Computed values

rev-vdW-DF2//r2SCAN+rVV10 predicts that the reaction SiH2I2(g) → SiH2I* + I* (dissociative adsorption) at two neighbouring rebonded atoms at a step's foot (bare Si and bare Si) on H-covered Si(001)-(2×1) with rebonded SB step edges, apart from the reacting sites (lateral cell area of 4.73 nm²) (remark: r2SCAN+rVV10 missed its lab check on barriers) has an activation energy from the adsorbed state of 0.09 eV, a transition state energy with respect to the isolated reactants of -0.73 eV and a barrier for the reverse reaction of 2.13 eV.
rev-vdW-DF2//r2SCAN+rVV10 gives the reaction O-H* + Ru(PhEt)(Et-chd) → O-Ru(PhEt)(Et-chd·H)* (Ru(PhEt)(Et-chd) = (1-ethyl-1,4-cyclohexadiene)(ethylbenzene)ruthenium) on methylated amorphous SiO2 (a model of SiOCH), with 2.8 Si-CH3 and 1.4 OH per nm² (1.45 nm² cell) (remark: r2SCAN+rVV10 missed its lab check on barriers; a lower path may exist; one patch of a glass that a learned potential made; the slab may have a lower form) an activation barrier from the adsorbed state of 1.30 eV and a TS energy relative to separated reactants of 0.51 eV.